First-principles data

According to r²SCAN+rVV10, ZrBa4As4 (P42/nmc) has a B_0 of 40 GPa.
At the r2SCAN level, GaRhV6 (Pm-3) shows a B_0 of 209 GPa.
At the r2SCAN level, Zn3Sr2 (Immm) shows a B_0 of 32 GPa.
According to r²SCAN+U, ilmenite-type MnGeO3 (R-3) has a B_0 of 184 GPa.